Simulation summary

SevenNet-l3i5 (machine-learned potential) predicts that K2CdFCl3 [Immm] has a mean atomic volume of 27.4 Å^3/atom.
PET-OMAD-S (machine-learned potential) predicts that rhombohedral BaCdBiBr [R-3m] (remark: without LO-TO splitting) has a highest-frequency Γ mode without LO–TO splitting of 120 cm-1.
GGA-PBEsol predicts that Fr4ZnSb2 [R-3m] (remark: without LO-TO splitting) has a highest-frequency Γ mode without LO–TO splitting of 274 cm-1.
vdW-DF-cx predicts that trigonal TaNb3C2N2 [P3m1] has an average DOS within approximately ±0.2 eV of the Fermi level of 0.514 states/eV per atom.
DFT-LDA gives orthorhombic NbRuIrMo [Pmmm] (with the lattice vectors of NbRuIrCo) a calculated band gap of 0.00 eV.
GGA-PBEsol gives tetragonal W3V [P4/mmm] a mean atomic volume of 15.0 Å^3/atom.
PET-OMAD-S (machine-learned potential) predicts that orthorhombic CsHgZn3As3 [Pmm2] (remark: without LO-TO splitting) has a highest-frequency Γ mode without LO–TO splitting of 206 cm-1.
GGA-PBEsol predicts that spinel Zn2SiO4 has an enthalpy of formation of -1.99 eV/atom. In experiments on Zn2SiO4 (R-3), the formation enthalpy is -1636.7 kJ/mol (298 K).
mTASK gives rhombohedral In3BP4 [R3m] a calculated Eg^dir of 0.393 eV.
r2SCAN meta-GGA gives rhombohedral Zr2PtNiGe2 [R3m] a lowest zone-centre optic mode frequency (negative when imaginary) of 103.0 cm-1.
MACE-MPA-0 (machine-learned potential) gives monoclinic Nb2S5 [C2/m] (remark: doubtful: it relaxed to a cell whose proportions differ from the given one's by over 8%) a bulk modulus B of 26 GPa.
GGA-PBEsol gives tetragonal SrLi2SiTe4 [I-42m] ((001) in-plane biaxial strain of +2.4%, no out-of-plane cell relaxation) a lowest zone-centre optic mode frequency (negative when imaginary) of 47.27 cm-1.
ωB97X gives triclinic CuAlCOCl4 [P-1] (uniaxial [100] strain of +1%) (remark: doubtful: the cell may not be fully relaxed) a calculated Eg^dir of 10.85 eV.
DD-PBE0 predicts that CaLi2SiSTe3 [Cm] has a calculated Eg^dir of 1.937 eV.
MACE-MPA-0 (machine-learned potential) predicts that tetragonal RuCoNiAl3 [P4mm] has an enthalpy of formation of -0.65 eV/atom.
r2SCAN meta-GGA gives orthorhombic TaSi [Pnma] (uniaxial [001] strain of -0.5%) a mean atomic volume of 15.1 Å^3/atom.
HSE06 hybrid DFT gives tetragonal NaAg4Br5 [I4/mmm] ((001) plane strained biaxially by -1.6%) a lowest zone-centre optic mode frequency (negative when imaginary) of 22.00 cm-1.
DFT-LDA predicts that orthorhombic NbRh5 [Cmmm] ((001) plane strained biaxially by -2.4%) has an average DOS within approximately ±0.2 eV of the Fermi level of 0.826 states/eV per atom.
GAM predicts that IrSnTe [P21/c] (remark: doubtful: the gap is so narrow that the bands may be crossed or inverted) has a calculated Eg^dir of 0.419 eV.
PBEsol+SOC predicts that trigonal WZrS2Se2 [P3m1] (with the lattice vectors of WVS2Se2) has a calculated band gap of 0.00 eV.
GGA-PBEsol predicts that tetragonal Nb4GaSi [I422] has a lowest zone-centre optic mode frequency (negative when imaginary) of 127.5 cm-1.
HSE12s predicts that monoclinic HgSbP [Cm] (uniaxial [010] strain of +0.8%) has an average DOS within approximately ±0.2 eV of the Fermi level of 0.080 states/eV per atom.
GGA-PBEsol predicts that tetragonal Fr2LiScBr2Cl4 [I4/mmm] has an enthalpy of formation of -2.03 eV/atom.
evGW0@r2SCAN predicts that monoclinic Au4H4SeS3 [Cm] (remark: doubtful: the step to a band edge, which was taken from another method's bands, may not hold here) has a calculated band gap of 2.98 eV.
WC predicts that monoclinic Mg2BN2I [C2/c] has a harmonic mean of the directional hole effective masses of 1.364 m_0.
r2SCAN meta-GGA gives monoclinic Li2PbGeS3Se [Cm] ((010) plane strained biaxially by -1%) a mean high-frequency relative permittivity of 7.027 and a n∞ (orientational average) of 2.651.
vdW-DF2 gives monoclinic ordered Ge0.4Si0.6 [Cm] an enthalpy of formation of 0.03 eV/atom.
LC-ωPBE predicts that orthorhombic ordered CsBr0.75I0.25 [Cmmm] (with the lattice vectors of Fr4Br3I) has a calculated band gap of 9.82 eV.
GGA-PBEsol gives monoclinic BeAg2IBr3 [Cm] an ε(0) of 6.5.
r2SCAN+rVV10 predicts that ScNiAl2 [Cmcm] has a calculated band gap of 0.00 eV.
GGA-PBEsol predicts that tetragonal ordered Al0.5In0.5N [P-4m2] ([100] axis strained by +3%, remaining dimensions unchanged) has a lowest zone-centre optic mode frequency (negative when imaginary) of 200.3 cm-1.
DFT-LDA gives K2NaSc3Se6 [Cm] (remark: doubtful) a harmonic mean of the directional hole effective masses of 0.419 m_0.